Task: estimate the MACE-MPA-0 (machine-learned potential) result for Ti3Co2Al2 (No. 12).
Answer: lowest optical-branch frequency at the BZ center (negative for an imaginary mode) 80.32 cm-1

Q: What does LDA give for h-BN (P63/mmc)?
A: The lowest optical-branch frequency at the BZ center (negative for an imaginary mode) is 61.30 cm-1.

Task: estimate the r2SCAN result for perovskite cesium cadmium fluoride (biaxially strained by +2% in the (001) plane).
Answer: lowest optical-branch frequency at the BZ center (negative for an imaginary mode) 77.49 cm-1

Q: What does revPBE+D3(BJ) give for HP3-silicon disulfide (biaxially strained by +1.6% in the (001) plane) (remark: doubtful: it relaxed to a cell whose proportions differ from the given one's by over 8%)?
A: The lowest optical-branch frequency at the BZ center (negative for an imaginary mode) is 141.0 cm-1.

Task: estimate the AM05 result for Ir3Pb (No. 221).
Answer: lowest optical-branch frequency at the BZ center (negative for an imaginary mode) 71.93 cm-1

Task: estimate the PBE+D3(BJ) result for P-gold monobromide.
Answer: lowest optical-branch frequency at the BZ center (negative for an imaginary mode) 21.17 cm-1

Q: What does r2SCAN give for ordered Si0.75Sn0.25 (No. 115) ((001) biaxial strain, ε∥ = +1.6%, ε⊥ = 0)?
A: The lowest optical-branch frequency at the BZ center (negative for an imaginary mode) is 111.2 cm-1.

Q: What does rSCAN give for a sheet of PtS2 (+4.8% biaxial strain in its plane)?
A: The lowest optical-branch frequency at the BZ center (negative for an imaginary mode) is 273.2 cm-1.

Q: What does RPBE give for cubic Laves phase SrPd2 (lattice fixed to that of SrRh2)?
A: The lowest optical-branch frequency at the BZ center (negative for an imaginary mode) is 82.09 cm-1.

Task: estimate the PBEsol result for Al2PAs (R3m) (-1.2% biaxial strain in the (0001) plane).
Answer: lowest optical-branch frequency at the BZ center (negative for an imaginary mode) 83.83 cm-1 and average high-frequency dielectric constant 8.864

Q: What does PBEsol give for NbP (niobium phosphide) (No. 109)?
A: The lowest optical-branch frequency at the BZ center (negative for an imaginary mode) is 187.8 cm-1.

Task: estimate the Tersoff (force field) result for ordered Si0.5Ge0.5 (No. 164) (-4.5% axial strain in the [0001] direction).
Answer: lowest optical-branch frequency at the BZ center (negative for an imaginary mode) 77.52 cm-1

Task: estimate the PET-MAD-S 1.6 (machine-learned potential) result for fluorite-type CoSi2 (Fm-3m) (-0.75% biaxial strain in the (110) plane).
Answer: lowest optical-branch frequency at the BZ center (negative for an imaginary mode) 305.1 cm-1

Task: estimate the PBE result for CuGaAsCl (I212121).
Answer: lowest optical-branch frequency at the BZ center (negative for an imaginary mode) -38.34 cm-1

Task: estimate the PBE result for a sheet of GeSe (-1% biaxial strain in its plane).
Answer: lowest optical-branch frequency at the BZ center (negative for an imaginary mode) 73.93 cm-1

Task: estimate the PBEsol result for CsNSe (No. 38).
Answer: lowest optical-branch frequency at the BZ center (negative for an imaginary mode) 62.92 cm-1

Q: What does PET-OMat-S (machine-learned potential) give for L10 iron platinum (biaxially strained by +1% in the (001) plane)?
A: The lowest optical-branch frequency at the BZ center (negative for an imaginary mode) is 183.2 cm-1.

Q: What does PBE give for WN (tungsten mononitride) (No. 186) (pressurized to 8 GPa)?
A: The lowest optical-branch frequency at the BZ center (negative for an imaginary mode) is 80.78 cm-1.

Task: estimate the PBEsol result for LiPdCu (No. 74).
Answer: lowest optical-branch frequency at the BZ center (negative for an imaginary mode) 28.19 cm-1

Q: What does MACE-MPA-0 (machine-learned potential) give for MnSnS3 (No. 146)?
A: The lowest optical-branch frequency at the BZ center (negative for an imaginary mode) is 48.49 cm-1.

Task: estimate the PBE+D3(BJ) result for β-gallium(II) sulfide (biaxially strained by +4.5% in the (0001) plane).
Answer: lowest optical-branch frequency at the BZ center (negative for an imaginary mode) 26.58 cm-1

Q: What does PBEsol give for a 2D slab of NaNbCl6 (sodium hexachloroniobate)?
A: The lowest optical-branch frequency at the BZ center (negative for an imaginary mode) is 20.18 cm-1.

Task: estimate the EAM (force field) result for hcp rhenium (+1.6% axial strain in the [1-100] direction).
Answer: lowest optical-branch frequency at the BZ center (negative for an imaginary mode) 125.8 cm-1

Task: estimate the MACE-MPA-0 (machine-learned potential) result for Sr2TiNbO6 (No. 225).
Answer: lowest optical-branch frequency at the BZ center (negative for an imaginary mode) -94.25 cm-1